DFT results

Ir(111), with a quarter layer of O in fcc hollows (2×2), surface Ir atom (bonded to 9 Ir, and to Cl of the adsorbate; 1.2 Å below the adsorbate-free surface's top heavy atom) beside intact adsorbed AlCl3, coverage 0.98 per nm² by r²SCAN+rVV10 → shortest Ir–Ir bond 2.71 Å, largest bond length d(Ir–Ir) 2.74 Å, interatomic distance of the Ir-Cl bond (substrate to adsorbate) 2.44 Å